Formula; Space group; Case; Theory; Result; measured
CoAl2O4; Fd-3m; -; r2SCAN; "theoretical density 4.43 g cm⁻³; formation energy ΔE_cp relative to the most competing phases -12 meV per atom; energy of cohesion 6.04 eV/atom"; density 4370 kg/m³ (291 K)
lithium vanadium pyrophosphate; P2₁; -; r2SCAN+rVV10; formation energy -2.56 eV/atom; -
MgMnTi₂O₆; R3; -; r2SCAN+U; bulk modulus B 177 GPa; -
Hf6C; P-3m1; (01-16) surface; r2SCAN; E_surf 2.06 J/m2; -